At the HSE06 ΔSCF on r2SCAN+rVV10 geometries level, a surface Hf atom (bonded to 5 O, and to F of the adsorbate; 0.9 Å below the adsorbate-free surface's top heavy atom; Hf-O 2.01 to 2.19 Å, Hf-adsorbate F 2.12 Å) beside reacted hexafluorobutadiene (split into C4F4 (on Hf and O) and 2 × F (on Hf)) on clean monoclinic HfO₂(001) surface (coverage 0.95 per nm²) (remark: its lab check passed, but had no case like this; the surface is metastable, as it has a lower form; other products may be lower; less sure for a transition metal in a compound) shows an EB(Hf 4f7/2) − EB(substrate Hf 4f7/2) of -0.32 eV.